First-principles data

Compound  Symmetry  Method  Remark  Formation energy per atom [eV/atom]
GaAlS3  Cm  MACE-MPA-0 (machine-learned potential)  -  -0.80
BiGaSe2Te  R3m  PET-MAD-S 1.6 (machine-learned potential)  doubtful: it includes the strain energy of another functional's geometry  -0.35
B4AlNAs4  #160  PBEsol+D3(BJ)  doubtful: it includes the strain energy of another functional's geometry  -0.25
CoCu3  #12  PET-OMat-S (machine-learned potential)  -  0.12